{"compound": "PbSi2CGe2", "space_group": "Imm2", "method": "r2SCAN+rVV10", "remark": "doubtful: it includes the strain energy of another functional's geometry", "E_f [eV atom⁻¹]": 0.45}